First-principles data

Formula & Space group & System & Theory & Remark & E$_{surf}$ [J m⁻²] \\
\hline
Ti$_{4}$Nb$_{3}$ intermetallic & I4/mmm & (001) slab, 11.1 Å film & r2SCAN+D3(BJ) & - & 3.0 \\
La$_{2}$Pd$_{6}$Al intermetallic & R$\bar{3}$m & (10$\bar{1}$1) slab, 9.6 Å film & r2SCAN meta-GGA & - & 1.2 \\
Nb$_{3}$IrPt$_{2}$ intermetallic & P4/mmm & (110) slab, 7.9 Å film & r2SCAN+SOC & doubtful: it includes the strain energy of another functional's geometry & 2.7 \\
rubidium potassium rhodium fluoride (Rb$_{2}$KRhF$_{6}$) & Fm$\bar{3}$m & (110) slab, 12.6 Å film & DFT (PBEsol) & - & 0.3 \\